Computed values

DFT (r2SCAN) run on SrPdCu2Si (strontium palladium copper silicide) (space group Imm2, orthorhombic) finished: density of states at the Fermi level = 0.49 per eV per atom
r²SCAN+U run on YMo16O44 (yttrium molybdenum oxide) (space group P1, triclinic) finished: elastic tensor component C45 = 0.5 GPa, elastic tensor component C46 = -2.2 GPa, elastic tensor component C56 = 2.5 GPa
DFT (r2SCAN) run on Y5RhIr4 intermetallic (space group P4/mmm, tetragonal) finished: yttrium 4d occupation number per atom = 2.1, Y 4d-band center vs. EF (occupied states) = -2.85 eV, rhodium 4d occupation number per atom = 8.5, Rh 4d-band center vs. EF (occupied states) = -2.42 eV, iridium 5d occupation number per atom = 8.1, Ir 5d-band center vs. EF (occupied states) = -2.62 eV
r²SCAN+U run on GaSnMoO6 (gallium tin molybdenum oxide) (space group P42nm, tetragonal) finished: mean net atomic charge of Ga from Bader analysis = 2.05 e, mean net atomic charge of Sn from Bader analysis = 2.61 e, mean net atomic charge of Mo from Bader analysis = 2.72 e, mean net atomic charge of O from Bader analysis = -1.23 e
r²SCAN+rVV10 run on C10H5FN2 (space group P-1, triclinic) finished: band gap pressure coefficient = -171 meV/GPa, calculated volume deformation potential of the band gap aV = 1.99 eV, calculated direct band gap deformation potential ∂Eg,dir/∂ln V = 1.99 eV, bulk modulus = 11.7 GPa
DFT (r2SCAN) run on LaZrS3 (space group Pnma) finished: average volume per atom = 21.8 Å³/atom
r²SCAN+U+rVV10 run on Cs2NiO2 (space group I4/mmm) finished: mean local plus induced spin moment per Ni atom = 2 Bohr magnetons
DFT (r2SCAN) run on RbAsClF3 (space group P-1) finished: EFG tensor eigenvalue Vzz for Rb = 1.14 ×10²¹ V/m², ηQ(Rb) = 0.41, size of the Rb NMR quadrupolar coupling CQ = 3.68 MHz, highest pure quadrupole resonance frequency of rubidium = 1.89 MHz, EFG tensor eigenvalue Vzz for As = -23.9 ×10²¹ V/m², ηQ(As) = 0.10